Computed values

With LDA, we obtain for Ba2Zn3In4Ga (C222) a mean density of states in a window of roughly ±0.4 eV centred on EF of 0.377 states/eV per atom.

Calculations on an ultrathin sheet of Hf2SnSSe5 (No. 8) (thickness 1 layer) with HISS yield a theoretical band gap of 1.29 eV.

Calculations on an I atom occupying a Te lattice site (I_{Te}) in W4SSe6Te (No. 156) (substituted fraction x = 1/4) with PET-MAD-S 1.6+D3(BJ) (machine-learned potential) yield an energy of substitution of 0.78 eV.

Calculations on a neutral Te vacancy (next to 4 Hg) in CdHg3S2Te2 (Amm2) (32-atom cell, from the pure elements) with r2SCAN yield an energy of formation of 1.37 eV.

With r2SCAN+D3(BJ), we obtain for an ultrathin sheet of Sc2O2ClBr (remark: doubtful) an electron affinity (EA) of 3.99 eV.

With PBEsol, we obtain for a neutral missing Cu atom (v_{Cu}) (5-fold site) in LaCu3Ga4 (No. 123) (supercell of 32 atoms) a mean density of states in a window of roughly ±0.4 eV centred on EF of 0.442 states/eV per atom.

Calculations on Ni9Ge2As (P4/mmm) with LDA (remark: doubtful: the average over energy may be far from the value at the Fermi level itself, and can even change the other way) yield a mean density of states in a window of roughly ±0.4 eV centred on EF of 0.662 states/eV per atom.

Calculations on a (110)-oriented surface of Y4NbN5 (No. 79) (film thickness 10.6 Å) with r2SCAN yield a surface formation energy of 1.83 J m-2.